At the DFT (PBEsol) level, Co-vacancy-assisted migration of Co-site Al in fluorite-type cobalt disilicide (path: the lowest for long-range travel) (remark: a rival form or path lies close; not checked against measurements) shows a lowest eigenvalue of the saddle-point elastic dipole tensor relative to the orientation-averaged ground state (positive for lattice expansion) of 1.5 eV, a middle eigenvalue of ΔP = P_saddle − ⟨P_ground state⟩, with ⟨ ⟩ the average over orientations (positive for lattice expansion) of 5.2 eV and a ΔP_max, largest principal elastic dipole of the transition state after subtracting the orientation-averaged ground-state dipole (positive for dilatation of the crystal) of 9.1 eV.